- Cs2MgI2Cl2 in I4/mmm, No. 139: r2SCAN+D3(BJ) energy of mixing from Cs2MgCl4 and Cs2MgI4 in the I4/mmm structure -18.43 meV/atom